Simulation summary

When Ti3NbMoSi3 (#99) is calculated with rMS-RPBEl (remark: doubtful: it includes the strain energy of another functional's geometry), the formation energy is -0.32 eV/atom.

When ordered Cs0.25Rb0.75MgBi (#107) is calculated with HSE06 hybrid DFT, the formation energy is -0.57 eV/atom.

When TaVN (#157) is calculated with r2SCAN-L, the formation energy is -0.97 eV/atom.

When Al2In (Pmmn) is calculated with r2SCAN+rVV10 (remark: doubtful: it includes the strain energy of another functional's geometry), the formation energy is 0.16 eV/atom.

We ran r2SCAN+D3(BJ) on Hg3Ga3TeSe2I3 (#157) and found that its formation energy is -0.50 eV/atom.

We ran r2SCAN+D3(BJ) on KB2AsO6 (R-3) (remark: doubtful: it includes the strain energy of another functional's geometry) and found that its formation energy is -2.12 eV/atom.

When Li2MgCdP2 (P-4m2) is calculated with MACE-MPA-0 (machine-learned potential), the formation energy is -0.61 eV/atom.

When CsMgAgO2 (Cmme) is calculated with r2SCAN meta-GGA, the formation energy is -1.58 eV/atom.